DFT results

MACE-MPA-0 (machine-learned potential) run on ScCu (Pm-3m), on the lattice of ScAg finished: isotropic shear modulus μ (Hill approximation) = 31.29 GPa, E_VRH = 75.89 GPa, C11 = 83.94 GPa, C12 = 24.09 GPa, C44 = 32.23 GPa, Poisson's ratio (Hill) = 0.213